Simulation summary

crystal, symmetry, system, functional, remark, result, measured
Al2 As3 Ga1, Imm2, -, HSE06 hybrid DFT, -, calculated E_gap 2.11 eV, -
C1 Hf3 N2, C2/m, "ordering with C2/m symmetry, 39% of pairs unlike", r2SCAN meta-GGA, -, formation energy from the elements -1.77 eV/atom, -
B2 O7 Pb1 Sc2, R32, -1% uniaxial deformation along [0001], r2SCAN meta-GGA, -, E_strained − E_unstrained 0.387 meV/atom; tension-positive uniaxial stress -0.652 GPa, -
As1 Li1 Mn2 O6, Cmm2, -, PBE+U, -, max. atomic spin moment m_s 3.250 μB, -
zinc-blende HgSe, F-43m, +1.2% biaxial strain in the (111) plane, Stillinger-Weber (force field), -, E_strained − E_unstrained 2.141 meV/atom; average of the two in-plane principal stresses (tension taken as positive) 1.006 GPa, -
Al3 As2 Sb1, Cm, -, WC, doubtful, conduction-band effective mass 0.31 mₑ, -
P8 Si3 Zr3, P-6, at p = 10 GPa, r2SCAN meta-GGA, -, volume per atom 17.5 Å3/atom, -
Cd5 Hg3 Te8, Pm, "ordering with Pm symmetry, 54% of pairs unlike", DFT-LDA, -, volume per atom 33.3 Å3/atom, -
O1 Pt1 S1, P4/nmm, constrained to the ZrOS lattice, WC, without LO-TO splitting, maximum zone-center phonon frequency (no LO-TO splitting) 393 1/cm, -
Cd3 Hg3 Se8 Zn2, Cmm2, ε_biax = +2.4% in the (001) plane, GGA-PBEsol, -, maximum distance from Zn to its first-shell neighbors 2.474 Å; ε_zz (z normal to the (001) plane) -3.475 %, -
La2SSe2, P-6m2, -, GGA-PBEsol, -, calculated minimum direct energy gap 1.454 eV, -
cubic GaAs, -, -, GW (G0W0@PBE), -, calculated E_gap 1.00 eV, "band gap = 1.42 eV (sphalerite, 298 K)"